When an O atom (bonded to 3 Ga; 3.84 Å from the defect) at interstitial H (charge +1; as a hydroxyl; nearest metals Ga at 2.3 Å, Ga at 2.4 Å, In at 2.6 Å, Ga at 3.0 Å and Ga at 3.0 Å) in amorphous InGaZnO₄ quenched at 3 K/ps is calculated with HSE06 on r2SCAN geometries (remark: such values missed their lab check; a learned potential made the glass), the quadrupole coupling C_Q of ¹⁷O is 4.94 MHz. When an O atom (bonded to 3 Ga and 1 Zn; to 2 Ga and 1 Zn without the defect; 2.59 Å from the defect) at interstitial H (charge -1; as H on metal; nearest metals Ga at 1.7 Å, Ga at 1.7 Å, Ga at 2.8 Å, Ga at 3.1 Å and Zn at 3.3 Å) in amorphous In-Ga-Zn-O (In:Ga:Zn = 2:1:1) is calculated with LAK on r2SCAN geometries (remark: such values missed their lab check; a learned potential made the glass; usually not the lowest form at this charge), the quadrupole coupling C_Q of ¹⁷O is -3.65 MHz.